DFT results

compound  space group  system  theory  remark  result  lab value
TaRu2Al intermetallic  I-4m2  -  r2SCAN  -  resistivity–mean free path product in the basal plane 13.03 10⁻¹⁶ Ω m²; ρ0λ along c 11.11 10⁻¹⁶ Ω m²  -
Mn  R-3m  15 GPa  HSE06  -  theoretical electronic band gap 0.0 eV  Mn (phase not stated) at ambient pressure: band gap = 0 eV (a metal, no gap)
Sr2PdCu intermetallic  R3m  -  MACE-MPA-0 (machine-learned potential)  without LO-TO splitting  top zone-centre optical mode 176 cm-1  -
Sr2SnI6  C2/m  +3% biaxial strain in the (001) plane  PET-OMat-S+D3(BJ) (machine-learned potential)  -  E_strain 5.148 meV/atom; average in-plane stress (tensile positive) 0.587 GPa  -